Computed values

Q: What does r2SCAN+D4 give for AlGeS3 [R-3, #148]?
A: The density ρ is 3.27 g cm⁻³ and the ΔE vs. competing phases is 47 meV/atom.

Q: What does DFT-PBEsol give for NiSi4 [R3m, #160]?
A: The density ρ is 3.56 g cm⁻³ and the DOS(EF) is 0.37 per eV per atom.

Task: estimate the r2SCAN+rVV10 result for Pt2B [P63/mmc, #194].
Answer: density ρ 17.55 g cm⁻³, cohesive energy (E_coh) 6.37 eV/atom and DOS(EF) 0.608 per eV per atom

Task: estimate the r2SCAN+rVV10 result for Na2ThSb2 [P-3m1, #164].
Answer: density ρ 5.53 g cm⁻³, ΔE vs. competing phases 30 meV/atom and cohesive energy (E_coh) 3.63 eV/atom